DFT results

When Ti4O5 (I4/m) (-2% biaxial strain in the (001) plane) is calculated with PBEsol, the energy difference ΔE with respect to the unstrained lattice is 13.16 meV/atom and the ⟨σ∥⟩ (tension positive) is -11.26 GPa.
We ran PBEsol on orthorhombic HfZr₂TiO₈ (C222, orthorhombic) (biaxially strained by -3% in the (010) plane) and found that its energy difference ΔE with respect to the unstrained lattice is 20.50 meV/atom and its ⟨σ∥⟩ (tension positive) is -8.001 GPa.
When orthorhombic Pd₃Cu₃Au₂ (Cmmm, orthorhombic) (biaxially strained by -1% in the (001) plane) is calculated with SevenNet-l3i5 (machine-learned potential), the energy difference ΔE with respect to the unstrained lattice is 1.281 meV/atom and the ⟨σ∥⟩ (tension positive) is -1.430 GPa.
We ran r2SCAN on trigonal Cd₄HgZnTe₆ (P3m1, trigonal) (+3% uniaxial strain parallel to [0001]) and found that its energy difference ΔE with respect to the unstrained lattice is 5.550 meV/atom and its stress along the uniaxial loading direction (positive for tension) is 1.825 GPa.
We ran SevenNet-l3i5 (machine-learned potential) on tetragonal K₂NaLaF₆ (I4/m, tetragonal) (+1.5% biaxial (001) strain at constant perpendicular cell length) and found that its energy difference ΔE with respect to the unstrained lattice is 1.443 meV/atom and its ⟨σ∥⟩ (tension positive) is 0.782 GPa.
When trigonal Hf₂WS₂Se₄ (P3m1, trigonal) (+1.2% uniaxial strain parallel to [1-100]) is calculated with r2SCAN+rVV10, the energy difference ΔE with respect to the unstrained lattice is 1.221 meV/atom and the stress along the uniaxial loading direction (positive for tension) is 1.559 GPa.
We ran PET-OMat-S+D3(BJ) (machine-learned potential) on monoclinic Ba₂SrTi₃O₉ (Cm, monoclinic) ([001], [100] shear strain component = +4.5%) and found that its energy difference ΔE with respect to the unstrained lattice is 5.936 meV/atom and its shear component of the stress tensor is 3.933 GPa.
When orthorhombic Ta₅Al (Cmmm, orthorhombic) (ε = +2.25% along [010], all other strain components zero) is calculated with MACE-MPA-0 (machine-learned potential), the energy difference ΔE with respect to the unstrained lattice is 7.237 meV/atom and the stress along the uniaxial loading direction (positive for tension) is 5.687 GPa.